First-principles data

At the LAK ΔSCF on r²SCAN geometries level, a Hf atom (bonded to 5 O at 2.03 to 2.15 Å and 3 Ru at 3.05 to 3.57 Å; 2.8 Å into the amorphous HfO2 from the electrode's outer plane) in a stack of HfO2 (amorphous) between the (0001) faces of two ruthenium electrodes (remark: atoms' shifts narrowly missed their lab check; one small model of the interface; the stack has a lower, rebuilt form; the oxide's binding energies are probably too high) shows a Hf 4f core-level shift relative to the free HfF4 molecule (solid BE from EF, molecular BE from E_vac) of -9.06 eV.
At the r2SCAN level, the Σ9 (110) twist grain boundary in bcc Ta (remark: not checked against measurements) shows a separation energy per unit area with respect to the crystal's relaxed free surfaces of 4.57 J/m^2 and a Griffith work of fracture of the perfect crystal on the boundary planes of 5.13 J/m^2.
According to r²SCAN-D4//ωB97X-D3(BJ), the gas-phase dissociative ionization e⁻ + Mo(vinyl)F5 → Mo(vinyl)F4 + F⁺ + 2 e⁻ (remark: not checked against measurements) has a thermodynamic threshold energy at 0 K of 21.06 eV.
According to r2SCAN, zinc blende GaN with Sc on 58.3% of the cation sites (stress-free, one quasi-random Sc28Ga20N48 cell) has a lattice parameter a of 4.718 Å.
According to PBEsol ΔSCF on r²SCAN+rVV10 geometries, a surface Cu atom (bonded to 9 Cu, and to Cl and Mo of the adsorbate; 0.1 Å above the adsorbate-free surface's top heavy atom; one of 2 alike) beside intact adsorbed MoCl5 on clean (111) surface of copper (coverage 1.14 per nm²) (remark: its lab check passed, but had no case like this; may include a change of magnetic state) has a Cu 2p3/2 core-level binding energy (CLBE, Fermi-level reference, aligned to one measured peak) of 932.74 eV and a Cu 2p3/2 binding energy shift relative to the substrate peak of -0.07 eV.
According to optB88-vdW//rev-vdW-DF2, the surface reaction Si2Cl6* → 2 SiCl3* over the Si-terminated (112) plane of tetragonal MoSi2 (remark: not checked against measurements) has a reaction energy with each species adsorbed separately of -1.69 eV.
According to r²SCAN+rVV10, the band of the Si-Si stretch of SiH3 bonded to Si (mixed with the motion of the slab's own bonds; one mode per cell) at the reacting site after the step Si2H6(g) → SiH3* + SiH3* (at neighbouring atoms of two dimers in one row (bare Si and bare Ge)) on Si(001)-(2×1) surface terminated with hydrogen except at the reaction site (2.4 nm² cell) (remark: the product may have lower forms) has an average length of the stretching bonds of 2.348 Å and a Cartesian force constant of the bonded pair projected onto the bond axis of 8.7 eV/Å².
At the RPBE level, an isolated Rh adatom on B20-type RhSi(110) with Si termination (ideal cut, lowest-energy termination) (remark: the same calculation in r2SCAN missed its lab check on pure metals' adatoms; uses lower magnetic states in which it wasn't relaxed) shows a migration barrier along [001] of 0.67 eV, a total activation energy of diffusion (E_form + E_mig) in the [001] direction, stoichiometric crystal at 300 °C of 1.64 eV and a diffusion barrier along [001] measured from the lowest-energy metastable state on the pathway of 0.40 eV.
According to r2SCAN, a carbon divacancy (V_{C}–V_{C}) in 4H-silicon carbide (on the quasi-cubic site of C and the quasi-cubic site of C, net spin 0 μB at charge 0 and 1 μB at charge -1) (remark: such values missed their lab check) has an E(q = 0, Req of q = -1) − E(q = 0, Req of q = 0) of 0.43 eV, a Huang–Rhys factor in charge state 0, starting from the geometry of charge state -1 of 10, an effective phonon energy at charge 0, 0/-1 configuration coordinate of 36 meV, an E(q = -1, Req of q = 0) − E(q = -1, Req of q = -1) of 0.39 eV, a Huang–Rhys factor in charge state -1, starting from the geometry of charge state 0 of 9.5 and an effective phonon energy at charge -1, 0/-1 configuration coordinate of 35 meV.
According to ωB97M-V//ωB97X-D3(BJ), the gas-phase dissociation RhCp(NCMe) → RhCp + MeCN (NCMe: acetonitrile) (remark: not checked against measurements) has a 0 K bond dissociation energy of 0.98 eV.
According to B2GP-PLYP-D3(BJ)//ωB97X-D3(BJ), e + PtO → Pt+ + O- + e (ion-pair production, gas phase) (remark: not checked against measurements; includes a large, rough spin-orbit shift) has a thermodynamic threshold energy at 0 K of 11.62 eV.
According to LDA, ZrO2:Ce (Pca2₁, Ce on 6.25% of cation sites) (clamped to the polar phase's (001) plane at 0% biaxial strain, in its own lowest orientation, one quasi-random Zr30Ce2O64 cell) (remark: not checked against measurements) has a smallest of the three pseudocubic lattice parameters of 5.043 Å, an intermediate pseudocubic lattice parameter of 5.059 Å and a longest pseudocubic lattice parameter of 5.229 Å.